We ran r2SCAN on the (10-10) surface of RhCu5 (R32) (5.1 Å film) and found that its surface energy is 1.9 J/m2.
We ran BEEF-vdW on neutral nitrogen in an interstitial position in monoclinic PtPd5 (C2/m) (36-atom cell, Pt-rich) (remark: doubtful: it includes the strain energy of another functional's geometry) and found that its E_form is 2.3 eV.
When triclinic CuNb2O6 (P-1) is calculated with r2SCAN+D3(BJ) (remark: not the ground state), the calculated band gap is 1.2 eV. In experiments on CuNb2O6 (phase not stated), the band gap is 1.9 eV.
We ran LDA on tetragonal Sn4BiTe5 (110) (I4/m) (14.1 Å film) (remark: doubtful) and found that its average DOS within approximately ±0.2 eV of the Fermi level is 0.452 states/eV per atom.